DFT results

Sr2YFeO6 (space group Fm-3m) | HSE06 hybrid DFT | shear modulus (Hill average): 71.83 GPa | Young's modulus (Hill average): 186.0 GPa | elastic constant C11: 298.0 GPa | elastic constant C12: 77.70 GPa | elastic constant C44: 53.60 GPa | largest spin moment on one atom: 2.832 μB
NaBaHgBi (space group F-43m), under biaxial strain of +1.5% in the (111) plane, other dimensions fixed | r2SCAN meta-GGA (remark: doubtful) | hole mass (harmonic mean over directions): 1.117 m_e
Pb2CdSnS4 (space group P4mm), (001) biaxial strain, ε = +1% | r2SCAN meta-GGA | lattice constant a: 4.175 Å | lattice constant c: 11.61 Å | density: 6.351 g/cm³ | mean distance to the nearest neighbour: 2.727 Å | shortest distance from S to its first shell of neighbours: 2.592 Å | longest distance from S to its first shell of neighbours: 3.257 Å
Sr4Ni3P (space group Pmm2) | PET-OMat-S (machine-learned potential) | volume: 26.0 Å³/atom
HfCl4 (space group P2/c), (001) biaxial strain, ε = -1% | rev-vdW-DF2 (remark: doubtful) | hole mass (harmonic mean over directions): 1.616 m_e
Cs3SF (space group Pm-3m), on the lattice of Rb3SF | DSH | extinction coefficient at 589 nm: 0.000
Pt2In (space group P63/mmc) | r2SCAN meta-GGA | formation energy: -0.42 eV/atom
V2RhPt (space group Cmmm) | GGA-PBEsol | density of states within about 0.2 eV of the Fermi level: 0.905 states/eV per atom | mean Fermi velocity: 4.051 10⁵ m/s | shear modulus (Hill average): 134.1 GPa | Young's modulus (Hill average): 343.7 GPa | Poisson's ratio (Hill average): 0.282 | longitudinal speed of sound in a polycrystal: 6.003 km/s
Ba2FeTaO6 (space group P4/mmm), (001) biaxial strain, ε = +1.6% | r2SCAN meta-GGA (remark: not the ground state) | strain normal to the (001) plane: -1.492 %
Bi2FeScO6 (space group P4/mmm) | OFR2 (remark: doubtful: it includes the strain energy of another functional's geometry) | formation energy: -1.66 eV/atom
NbCrPt6 (space group P4/mmm) | r2SCAN meta-GGA | magnetic moment: 0.45 μB/atom
RbKCu2C4 (space group P-4m2), at a pressure of 2 GPa | HSE06 hybrid DFT | calculated smallest direct gap: 3.060 eV
Co4Ni (space group Immm), under biaxial strain of +1.6% in the (100) plane, other dimensions fixed | GGA-PBEsol | calculated band gap: 0.00 eV
TiVCr2N4 (space group Pmmm), at a pressure of 6 GPa | r2SCAN meta-GGA | magnetic moment: 0.87 μB/atom
LiLuNiPb (space group F-43m), +1.5% biaxial strain in the (001) plane | HSE06 hybrid DFT (remark: doubtful) | electron effective mass: 0.50 m_e
FeMnPtAu5 (space group Pmm2) | SevenNet-0 (machine-learned potential) (remark: doubtful: it relaxed to a cell whose proportions differ from the given one's by over 8%) | formation energy: 0.04 eV/atom
D019 Fe3Ge, (0001) biaxial strain, ε = -2.4% | GGA-PBEsol | strain normal to the (0001) plane: 1.608 %
Cd2Pb2SSe3 (space group P3m1) | GGA-PBEsol | volume: 31.5 Å³/atom
SiGe (space group I-4m2) | GGA-PBEsol | volume: 16.7 Å³/atom
LaInS2 (space group R-3m), at 1.5 GPa | PET-OMAD-S (machine-learned potential) | volume: 26.4 Å³/atom
Zr5Tl (space group Cmmm) | GGA-PBEsol | formation energy: -0.10 eV/atom
Co4PtFe (space group Pmm2) | GGA-PBEsol (remark: doubtful) | magnetocrystalline anisotropy (positive for an easy axis): 0.090 meV/atom | magnetocrystalline anisotropy per volume (positive for an easy axis): 1.255 MJ/m³
C6H8N2 (space group P21/c) | HSE06+D3 | lattice constant a: 5.600 Å | lattice constant b: 4.987 Å | lattice constant c: 10.62 Å | density: 1.261 g/cm³ | mean distance to the nearest neighbour: 1.149 Å | β of the conventional cell: 106.3 °
Ti2ZrSe5Te (space group P3m1), +3% biaxial strain in the (0001) plane | r2SCAN+rVV10 | energy relative to the unstrained cell: 15.93 meV/atom | mean in-plane stress, positive in tension: 3.543 GPa